First-principles data

Compound & System & Method & Remark & Result \\
\hline
Ce-substituted Pca2₁ HfO$_2$, 6.25% of cation sites & single-domain (001) epitaxial film at 0% in-plane biaxial strain, single Hf$_{30}$Ce$_2$O$_{64}$ SQS, 1 ∥ long axis, 3 ∥ polarization defined relative to the fluorite phase & PBEsol & not checked against measurements & elastic stiffness constant C$_{11}$ 376 GPa; elastic stiffness constant C$_{22}$ 390 GPa; elastic stiffness constant C$_{33}$ 381 GPa; elastic stiffness constant C$_{23}$ 133 GPa; elastic stiffness constant C$_{13}$ 120 GPa; elastic stiffness constant C$_{12}$ 152 GPa \\
GaN (wurtzite), Sc content 33.3% of cation sites & (0001) growth plane, -1% biaxial strain, one quasi-random Ga$_{32}$Sc$_{16}$N$_{48}$ simulation cell, free of domain walls & r2SCAN+rVV10 & not checked against measurements & elastic stiffness constant C$_{11}$ 295 GPa; elastic stiffness constant C$_{12}$ 150 GPa; elastic stiffness constant C$_{13}$ 129 GPa; elastic stiffness constant C$_{33}$ 259 GPa; elastic stiffness constant C$_{44}$ 72 GPa \\
ZnO (wurtzite), Mg content 50% of cation sites & (0001) growth plane, +3% biaxial strain, one quasi-random Zn$_{24}$Mg$_{24}$O$_{48}$ simulation cell, free of domain walls & r2SCAN & not checked against measurements & elastic stiffness constant C$_{11}$ 194 GPa; elastic stiffness constant C$_{12}$ 105 GPa; elastic stiffness constant C$_{13}$ 104 GPa; elastic stiffness constant C$_{33}$ 93 GPa; elastic stiffness constant C$_{44}$ 59 GPa \\
Ce-substituted Pca2₁ ZrO$_2$, 25% of cation sites & fully relaxed (zero stress), one Zr$_{24}$Ce$_8$O$_{64}$ SQS realization, single ferroelectric domain, Voigt axes 1 ∥ long lattice vector and 3 ∥ P counted from fluorite & HSE06 & not checked against measurements; the polar phase is strongly distorted & elastic stiffness constant C$_{11}$ 290 GPa; elastic stiffness constant C$_{22}$ 399 GPa; elastic stiffness constant C$_{33}$ 401 GPa; elastic stiffness constant C$_{23}$ 146 GPa; elastic stiffness constant C$_{13}$ 104 GPa; elastic stiffness constant C$_{12}$ 123 GPa \\
O-doped wurtzite AlN with O on 6.25% of anion sites and charge-compensating vacancies on 2.08% of cation sites & (0001) film at -2% biaxial strain, Al47N45O3 cell, single domain & PBEsol & not checked against measurements & elastic stiffness constant C$_{11}$ 394 GPa; elastic stiffness constant C$_{12}$ 158 GPa; elastic stiffness constant C$_{13}$ 106 GPa; elastic stiffness constant C$_{33}$ 391 GPa; elastic stiffness constant C$_{44}$ 98 GPa \\
AlN (wurtzite), Lu content 33.3% of cation sites & (0001) growth plane, -3% biaxial strain, one quasi-random Al$_{32}$Lu$_{16}$N$_{48}$ simulation cell, free of domain walls & r2SCAN & not checked against measurements & elastic stiffness constant C$_{11}$ 304 GPa; elastic stiffness constant C$_{12}$ 153 GPa; elastic stiffness constant C$_{13}$ 132 GPa; elastic stiffness constant C$_{33}$ 293 GPa; elastic stiffness constant C$_{44}$ 66 GPa \\
Pca2₁ ZrO$_2$ with 3.12% Ca on cation sites, compensated by vacancies on 1.56% of O sites & single-domain (111) epitaxial film at +1% in-plane biaxial strain, single Zr$_{31}$CaO$_{63}$ SQS, 1 ∥ long axis, 3 ∥ polarization defined relative to the fluorite phase & LDA & not checked against measurements & elastic stiffness constant C$_{11}$ 357 GPa; elastic stiffness constant C$_{22}$ 376 GPa; elastic stiffness constant C$_{33}$ 371 GPa; elastic stiffness constant C$_{23}$ 128 GPa; elastic stiffness constant C$_{13}$ 120 GPa; elastic stiffness constant C$_{12}$ 149 GPa \\
polar orthorhombic (Pca21) ZrO2 with Gd on 12.5% of the cation sites and F on 6.25% of the anion sites & stress-free, one quasi-random Zr28Gd4O60F4 cell, single domain, axis 1 the long one and 3 along the polarization as counted from fluorite & PBEsol & not checked against measurements & elastic stiffness constant C$_{11}$ 339 GPa; elastic stiffness constant C$_{22}$ 351 GPa; elastic stiffness constant C$_{33}$ 346 GPa; elastic stiffness constant C$_{23}$ 126 GPa; elastic stiffness constant C$_{13}$ 112 GPa; elastic stiffness constant C$_{12}$ 138 GPa \\
Ti-substituted Pca2₁ HfO$_2$, 6.25% of cation sites & single-domain (001) epitaxial film at 0% in-plane biaxial strain, single Hf$_{30}$Ti$_2$O$_{64}$ SQS, 1 ∥ long axis, 3 ∥ polarization defined relative to the fluorite phase & LDA & not checked against measurements & elastic stiffness constant C$_{11}$ 416 GPa; elastic stiffness constant C$_{22}$ 414 GPa; elastic stiffness constant C$_{33}$ 400 GPa; elastic stiffness constant C$_{23}$ 137 GPa; elastic stiffness constant C$_{13}$ 126 GPa; elastic stiffness constant C$_{12}$ 164 GPa \\
wurtzite GaN with 16.7% Ca and 16.7% Ti on the cation sublattice & (0001) growth plane, 0% biaxial strain, one quasi-random Ga$_{32}$Ca$_8$Ti$_8$N$_{48}$ simulation cell, free of domain walls & r2SCAN+rVV10 & not checked against measurements & elastic stiffness constant C$_{11}$ 262 GPa; elastic stiffness constant C$_{12}$ 129 GPa; elastic stiffness constant C$_{13}$ 110 GPa; elastic stiffness constant C$_{33}$ 242 GPa; elastic stiffness constant C$_{44}$ 68 GPa \\
GaN (wurtzite), Lu content 33.3% of cation sites & fully relaxed, single Ga$_{32}$Lu$_{16}$N$_{48}$ SQS, single domain & LDA & not checked against measurements & elastic stiffness constant C$_{11}$ 264 GPa; elastic stiffness constant C$_{12}$ 138 GPa; elastic stiffness constant C$_{13}$ 126 GPa; elastic stiffness constant C$_{33}$ 226 GPa; elastic stiffness constant C$_{44}$ 69 GPa \\
wurtzite GaN with 12.5% Be and 12.5% Si on the cation sublattice & fully relaxed, single Ga$_{36}$Be$_6$Si$_6$N$_{48}$ SQS, single domain & PBEsol & not checked against measurements & elastic stiffness constant C$_{11}$ 359 GPa; elastic stiffness constant C$_{12}$ 126 GPa; elastic stiffness constant C$_{13}$ 92 GPa; elastic stiffness constant C$_{33}$ 380 GPa; elastic stiffness constant C$_{44}$ 98 GPa \\
GaN (wurtzite), Nd content 4.17% of cation sites & fully relaxed, single Ga$_{46}$Nd$_2$N$_{48}$ SQS, single domain & HSE06 & not checked against measurements & elastic stiffness constant C$_{11}$ 340 GPa; elastic stiffness constant C$_{12}$ 131 GPa; elastic stiffness constant C$_{13}$ 102 GPa; elastic stiffness constant C$_{33}$ 366 GPa; elastic stiffness constant C$_{44}$ 92 GPa \\
polar Pca2₁ orthorhombic HfO$_2$ & ε$_{biax}$ = -2%, (011) film, monodomain, axes: 1 long, 3 along P (P = 0 in fluorite) & PBEsol & not checked against measurements & elastic stiffness constant C$_{11}$ 450 GPa; elastic stiffness constant C$_{22}$ 431 GPa; elastic stiffness constant C$_{33}$ 405 GPa; elastic stiffness constant C$_{23}$ 148 GPa; elastic stiffness constant C$_{13}$ 145 GPa; elastic stiffness constant C$_{12}$ 186 GPa \\
wurtzite Zn$_{0.67}$Mg$_{0.33}$O:Zr with 4.17% cation-site substitution and 4.17% of cation sites vacant for charge compensation & fully relaxed, single Zn$_{28}$Mg$_{16}$Zr$_2$O$_{48}$ SQS, single domain & LDA & not checked against measurements & elastic stiffness constant C$_{11}$ 188 GPa; elastic stiffness constant C$_{12}$ 116 GPa; elastic stiffness constant C$_{13}$ 101 GPa; elastic stiffness constant C$_{33}$ 129 GPa; elastic stiffness constant C$_{44}$ 43 GPa \\
polar orthorhombic (Pca21) Hf0.5Zr0.5O2 with Al on 6.25% of the cation sites and compensating vacancies on 1.56% of the O sites & (001) film at 0% biaxial strain, one quasi-random Hf15Zr15Al2O63 cell, single domain, axis 1 the long one and 3 along the polarization as counted from fluorite & r2SCAN+rVV10 & not checked against measurements & elastic stiffness constant C$_{11}$ 327 GPa; elastic stiffness constant C$_{22}$ 391 GPa; elastic stiffness constant C$_{33}$ 398 GPa; elastic stiffness constant C$_{23}$ 132 GPa; elastic stiffness constant C$_{13}$ 98 GPa; elastic stiffness constant C$_{12}$ 129 GPa \\
AlN (wurtzite), Lu content 4.17% of cation sites & fully relaxed, single Al$_{46}$Lu$_2$N$_{48}$ SQS, single domain & LDA & not checked against measurements & elastic stiffness constant C$_{11}$ 377 GPa; elastic stiffness constant C$_{12}$ 143 GPa; elastic stiffness constant C$_{13}$ 118 GPa; elastic stiffness constant C$_{33}$ 344 GPa; elastic stiffness constant C$_{44}$ 110 GPa \\
polar orthorhombic (Pca21) ZrO2 with Si on 6.25% of the cation sites and uncompensated vacancies on 1.56% of the O sites & stress-free, one quasi-random Zr30Si2O63 cell, single domain, axis 1 the long one and 3 along the polarization as counted from fluorite & PBEsol & not checked against measurements & elastic stiffness constant C$_{11}$ 311 GPa; elastic stiffness constant C$_{22}$ 351 GPa; elastic stiffness constant C$_{33}$ 348 GPa; elastic stiffness constant C$_{23}$ 121 GPa; elastic stiffness constant C$_{13}$ 104 GPa; elastic stiffness constant C$_{12}$ 122 GPa \\
Pca2₁ Hf$_{0.5}$Zr$_{0.5}$O$_2$ with 6.25% Ga on cation sites, compensated by vacancies on 1.56% of O sites & single-domain (001) epitaxial film at +2% in-plane biaxial strain, single Hf$_{15}$Zr$_{15}$Ga$_2$O$_{63}$ SQS, 1 ∥ long axis, 3 ∥ polarization defined relative to the fluorite phase & PBEsol & not checked against measurements & elastic stiffness constant C$_{11}$ 227 GPa; elastic stiffness constant C$_{22}$ 341 GPa; elastic stiffness constant C$_{33}$ 345 GPa; elastic stiffness constant C$_{23}$ 113 GPa; elastic stiffness constant C$_{13}$ 76 GPa; elastic stiffness constant C$_{12}$ 69 GPa \\
Pca2₁ Hf$_{0.5}$Zr$_{0.5}$O$_2$ with 3.12% Ba on cation sites, compensated by vacancies on 1.56% of O sites & single-domain (001) epitaxial film at +3% in-plane biaxial strain, single Zr$_{16}$Hf$_{15}$BaO$_{63}$ SQS, 1 ∥ long axis, 3 ∥ polarization defined relative to the fluorite phase & r2SCAN+rVV10 & not checked against measurements & elastic stiffness constant C$_{11}$ 58 GPa; elastic stiffness constant C$_{22}$ 296 GPa; elastic stiffness constant C$_{33}$ 302 GPa; elastic stiffness constant C$_{23}$ 75 GPa; elastic stiffness constant C$_{13}$ 2 GPa; elastic stiffness constant C$_{12}$ -22 GPa \\
ZnO (wurtzite, P6_3mc) & (0001) thin film under +2% epitaxial strain, equal biaxial, single domain & PBEsol & not checked against measurements & elastic stiffness constant C$_{11}$ 197 GPa; elastic stiffness constant C$_{12}$ 113 GPa; elastic stiffness constant C$_{13}$ 101 GPa; elastic stiffness constant C$_{33}$ 179 GPa; elastic stiffness constant C$_{44}$ 40 GPa \\
wurtzite Al$_{0.75}$Sc$_{0.25}$N with 8.33% Ca and 8.33% Ti on the cation sublattice & fully relaxed, single Al$_{28}$Sc$_{12}$Ti$_4$Ca$_4$N$_{48}$ SQS, single domain & r2SCAN+rVV10 & not checked against measurements & elastic stiffness constant C$_{11}$ 282 GPa; elastic stiffness constant C$_{12}$ 148 GPa; elastic stiffness constant C$_{13}$ 128 GPa; elastic stiffness constant C$_{33}$ 204 GPa; elastic stiffness constant C$_{44}$ 94 GPa \\
Pca2₁ HfO$_2$ with 3.12% Co on cation sites, compensated by vacancies on 1.56% of O sites & fully relaxed (zero stress), one Hf$_{31}$CoO$_{63}$ SQS realization, single ferroelectric domain, Voigt axes 1 ∥ long lattice vector and 3 ∥ P counted from fluorite & HSE06 & not checked against measurements & elastic stiffness constant C$_{11}$ 360 GPa; elastic stiffness constant C$_{22}$ 404 GPa; elastic stiffness constant C$_{33}$ 406 GPa; elastic stiffness constant C$_{23}$ 129 GPa; elastic stiffness constant C$_{13}$ 103 GPa; elastic stiffness constant C$_{12}$ 135 GPa \\
Al$_{0.67}$Sc$_{0.33}$N (wurtzite), La content 8.33% of cation sites & (0001) growth plane, +1% biaxial strain, one quasi-random Al$_{28}$Sc$_{16}$La$_4$N$_{48}$ simulation cell, free of domain walls & r2SCAN+rVV10 & not checked against measurements & elastic stiffness constant C$_{11}$ 247 GPa; elastic stiffness constant C$_{12}$ 133 GPa; elastic stiffness constant C$_{13}$ 121 GPa; elastic stiffness constant C$_{33}$ 198 GPa; elastic stiffness constant C$_{44}$ 87 GPa \\
HfO$_2$ (polar orthorhombic, No. 29) doped with Gd on 3.12% of cation sites and F on 1.56% of anion sites & fully relaxed (zero stress), one Hf$_{31}$GdO$_{63}$F SQS realization, single ferroelectric domain, Voigt axes 1 ∥ long lattice vector and 3 ∥ P counted from fluorite & r2SCAN+rVV10 & not checked against measurements & elastic stiffness constant C$_{11}$ 402 GPa; elastic stiffness constant C$_{22}$ 411 GPa; elastic stiffness constant C$_{33}$ 399 GPa; elastic stiffness constant C$_{23}$ 134 GPa; elastic stiffness constant C$_{13}$ 118 GPa; elastic stiffness constant C$_{12}$ 157 GPa \\
wurtzite AlN with 8.33% Mg and 8.33% Hf on the cation sublattice & (0001) growth plane, +2% biaxial strain, one quasi-random Al$_{40}$Mg$_4$Hf$_4$N$_{48}$ simulation cell, free of domain walls & PBEsol & not checked against measurements & elastic stiffness constant C$_{11}$ 306 GPa; elastic stiffness constant C$_{12}$ 116 GPa; elastic stiffness constant C$_{13}$ 113 GPa; elastic stiffness constant C$_{33}$ 221 GPa; elastic stiffness constant C$_{44}$ 110 GPa \\
Pca2₁ HfO$_2$ with 6.25% Sc on cation sites, compensated by vacancies on 1.56% of O sites & single-domain (111) epitaxial film at -3% in-plane biaxial strain, single Hf$_{30}$Sc$_2$O$_{63}$ SQS, 1 ∥ long axis, 3 ∥ polarization defined relative to the fluorite phase & r2SCAN & not checked against measurements & elastic stiffness constant C$_{11}$ 443 GPa; elastic stiffness constant C$_{22}$ 427 GPa; elastic stiffness constant C$_{33}$ 422 GPa; elastic stiffness constant C$_{23}$ 150 GPa; elastic stiffness constant C$_{13}$ 149 GPa; elastic stiffness constant C$_{12}$ 190 GPa \\
wurtzite AlN with 8.33% Ca and 8.33% Hf on the cation sublattice & (0001) growth plane, -2% biaxial strain, one quasi-random Al$_{40}$Ca$_4$Hf$_4$N$_{48}$ simulation cell, free of domain walls & r2SCAN & not checked against measurements & elastic stiffness constant C$_{11}$ 355 GPa; elastic stiffness constant C$_{12}$ 158 GPa; elastic stiffness constant C$_{13}$ 120 GPa; elastic stiffness constant C$_{33}$ 338 GPa; elastic stiffness constant C$_{44}$ 91 GPa \\
polar orthorhombic (Pca21) ZrO2 with Be on 6.25% of the cation sites and compensating vacancies on 3.12% of the O sites & stress-free, one quasi-random Zr30Be2O62 cell, single domain, axis 1 the long one and 3 along the polarization as counted from fluorite & HSE06 & not checked against measurements & elastic stiffness constant C$_{11}$ 316 GPa; elastic stiffness constant C$_{22}$ 357 GPa; elastic stiffness constant C$_{33}$ 359 GPa; elastic stiffness constant C$_{23}$ 118 GPa; elastic stiffness constant C$_{13}$ 91 GPa; elastic stiffness constant C$_{12}$ 119 GPa \\
AlN (wurtzite), Sc content 33.3% of cation sites & fully relaxed, single Al$_{32}$Sc$_{16}$N$_{48}$ SQS, single domain & HSE06 & - & elastic stiffness constant C$_{11}$ 316 GPa; elastic stiffness constant C$_{12}$ 150 GPa; elastic stiffness constant C$_{13}$ 134 GPa; elastic stiffness constant C$_{33}$ 208 GPa; elastic stiffness constant C$_{44}$ 105 GPa \\
wurtzite GaN with 6.25% Zn and 2.08% Mo on the cation sublattice & fully relaxed, single Ga$_{44}$Zn$_3$MoN$_{48}$ SQS, single domain & PBEsol & not checked against measurements & elastic stiffness constant C$_{11}$ 329 GPa; elastic stiffness constant C$_{12}$ 127 GPa; elastic stiffness constant C$_{13}$ 93 GPa; elastic stiffness constant C$_{33}$ 353 GPa; elastic stiffness constant C$_{44}$ 85 GPa \\
polar o-ZrO$_2$ (Pca2_1) with a cation sublattice that is 12.5% Ta and 3.12% vacant, the vacancies compensating the Ta & fully relaxed (zero stress), one Zr$_{27}$Ta$_4$O$_{64}$ SQS realization, single ferroelectric domain, Voigt axes 1 ∥ long lattice vector and 3 ∥ P counted from fluorite & r2SCAN & not checked against measurements & elastic stiffness constant C$_{11}$ 321 GPa; elastic stiffness constant C$_{22}$ 362 GPa; elastic stiffness constant C$_{33}$ 352 GPa; elastic stiffness constant C$_{23}$ 115 GPa; elastic stiffness constant C$_{13}$ 91 GPa; elastic stiffness constant C$_{12}$ 121 GPa \\